Computed values

Q: What does Boltzmann transport at a constant relaxation time (r2SCAN's bands fitted to HSE06's, with spin-orbit coupling) give for ZrCl2 (C2/m) (temperature: 600, bands: hse06, doping: 20)?
A: The thermopower at 600 K for hole doping of 10²⁰ cm⁻³ within the constant scattering time approximation is 300 uV/K, the inertial (conductivity) effective mass at 600 K with 10²⁰ holes/cm³ is 1.51 m_e, the complexity factor Nv*K* at a hole doping level of 10²⁰ cm⁻³ and T = 600 K is 1.9, the (S²σ)_max for hole doping (CRTA, τ = 10 fs, T = 600 K) is 28.9 μW/(cm K²), the p-type PF_max (best axis, 600 K, τ = 10 fs) is 60.5 μW/(cm K²) and the peak σS² along the most favourable axis relative to σS² along the least favourable axis at equal p-type doping (600 K) is 10.8.

Q: What does r2SCAN give for Mo6ReTc (P4/mmm, #123)?
A: The calculated bandgap is 0.00 eV.

Q: What does r2SCAN give for Li7NbO4F4 (Fmm2, #42)?
A: The calculated density is 3.44 g/cm^3, the decomposition energy ΔEd (compound minus competing phases) is 29 meV per atom and the cohesive energy is 4.89 eV/atom.

Q: What does r2SCAN+rVV10 give for InGeS3 (R-3)?
A: The average in-plane me* is 0.19 m_e.